At the GFN1-xTB (tight binding) level, the neutral point defect Ge_{C} (site 2 of 3) in trigonal C3 Ge4 Si5 (P3m1) (calculated in a cell of 36 atoms) shows a density of states within about 0.4 eV of the Fermi energy of 0.136 states/eV per atom.